CaNiGa6 (#123) / PBEsol+DMFT / largest lasting magnetic moment of any d shell in the paramagnetic regime 0.035 μB / maximum equal-time d-shell moment 0.958 μB / effective mass enhancement 1.031
LiNbRhIn (F-43m), on the lattice of LiNbRhAl / r2SCAN / incompressibility 221 GPa
ZrSi5N8 (#82) / PBEsol (remark: without LO-TO splitting) / highest Γ-point phonon frequency 962 cm⁻¹
Zr2PdAg3Al2 (#156) / HSE06 / DOS within ~0.2 eV of EF 0.347 states/eV per atom